Sr4Sb2O (I4mm), ε_[001] = +2%, uniaxial
functional: SevenNet-0+D3(BJ) (machine-learned potential)
remark: doubtful
energy relative to the unstrained cell: 2.072 meV/atom
uniaxial stress, positive in tension: 1.048 GPa